Simulation summary

Compound, Symmetry, System, Functional, Remark, Result, expt.
LiBaTeF, "P4/nmm, #129", "(100) surface plane, 4.5 Å thick film", PBEsol, -, surface energy 0.52 J/m2, -
hcp metallic silver, -, "(10-10) surface plane, 14.9 Å thick film", r2SCAN, doubtful: it includes the strain energy of another functional's geometry, surface energy 0.91 J/m2, Ag (Fm-3m): mean surface energy = 1.14 J/m² (crystal-vapour)
CrZr4N5, "Immm, #71", "neutral missing Zr atom (v_Zr) (site 1 of 2), 30 atoms per supercell, pure elements as reference", MACE-MPA-0 (machine-learned potential), -, formation energy 2.86 eV, -
LuYCl6, "C2, #5", -, PBE+D3(BJ), -, mean distance from Y to its 6 nearest neighbours 2.643 Å; mean distance from Lu to its 6 nearest neighbours 2.595 Å, -
Pb3GeSi3C5, "P3m1, #156", "neutral missing Si atom (v_Si) (site 3 of 3), cell size N_atoms = 36", HSE06, "doubtful: the moment doesn't fit the electron count, so bands are partly filled on this k-mesh", theoretical gap between filled and empty levels 0.000 eV; net spin moment of the cell 0.993 μB; largest spin moment on one atom 0.049 μB, -
cadmium dichloride, -, "Sb-on-Cd substitution (Sb_Cd) in a sheet, 25% Sb doping", r2SCAN, -, net spin moment of the cell 1 μB; largest spin moment on one atom 0.394 μB, -
MgIn2S4, Fd-3m, -, PBE, -, formation energy -0.83 eV/atom, -
ordered In0.5Al0.5Bi, "Amm2, #38", -, MACE-MPA-0 (machine-learned potential), -, volume 29.1 Å³/atom, -
YLa3O6, "P3m1, #156", -, r²SCANh, -, theoretical band gap 5.20 eV, -
Al9Fe2Ba, "P6/mmm, #191", "Ga-on-Fe substitution (Ga_Fe), substitution level 1/4", r2SCAN, -, density of states within about 0.4 eV of the Fermi level 0.253 states/eV per atom, -
NiRu, P4/mmm, "(101) surface, 17.0 Å film", PBE, -, work function 5.08 eV, -
ordered Sn0.5Si0.5, "I-4m2, #119", -, PBEsol, -, "density of states within about 0.4 eV of the Fermi level 0.384 states/eV per atom; Drude plasma energy (mean over directions) 9.384 eV; Drude plasma energy (in the basal plane) 9.493 eV; Drude plasma energy (along c) 9.162 eV; resistivity times mean free path, ρλ (mean over directions) 7.701 10⁻¹⁶ Ω m²; resistivity times mean free path, ρλ (in the basal plane) 7.590 10⁻¹⁶ Ω m²", -
distrontium titanate, "Immm, #71", "neutral missing Sr atom (v_Sr), 35-atom simulation cell, -0.75% equibiaxial strain parallel to (100)", PBEsol, -, mean outward shift of the defect site's first shell of neighbours 0.130 Å; largest shift of a host atom 0.230 Å, -
CsCl-type FeCo, -, "(110) surface plane, 10.0 Å thick film", PBE, -, density of states within about 0.2 eV of the Fermi level 0.656 states/eV per atom; spin polarisation near the Fermi level -45.03 %; largest spin moment on one atom 2.891 μB, -
ordered Si0.5Ge0.5, "P-3m1, #164", "(11-20) surface plane, 5.9 Å thick hydrogen-passivated film", PBE, -, electron affinity 3.15 eV, -
tungsten digermanide, "I4/mmm, #139", "(100) surface plane, 8.4 Å thick film", PET-MAD-S 1.6 (machine-learned potential), -, surface energy 2.10 J/m2, -
SnSi5C6, Cm, "B substituting for C (site 4 of 6), 1 in 12", PBE, -, theoretical widest gap near the Fermi level 1.811 eV; theoretical gap between filled and empty levels 0.000 eV, -
In4Ga4SeS3Te4, -, sheet, LDA, doubtful: it includes the strain energy of another functional's geometry, energy of mixing from InGaSeTe and InGaSTe as such sheets -0.618 meV/atom, -
Si6C3Sn2Ge, "Cm, #8", -, PBE, -, longitudinal speed of sound in a polycrystal 6.867 km/s; transverse speed of sound in a polycrystal 4.136 km/s; elastic Debye temperature 523.5 K, -
MgSr2B2O6, "C2/m, #12", "(100) surface plane, 12.0 Å thick film", r²SCAN+rVV10, -, electron affinity 0.78 eV, -
SrPb2Sn3O6, -, sheet, PBE, doubtful, ionization energy 3.09 eV, -
Ru2GeSi, P21, "(100) surface, 19.2 Å film", r2SCAN, -, work function 4.62 eV, -
clausthalite (lead monoselenide), -, "(110) surface plane, 4.4 Å thick film", PBE, -, electron affinity 3.18 eV, PbSe (Fm-3m): electron affinity = 4.2 eV
C49 titanium disilicide, "Cmcm, #63", -, PBE, -, density of states within about 0.2 eV of the Fermi level 0.264 states/eV per atom, -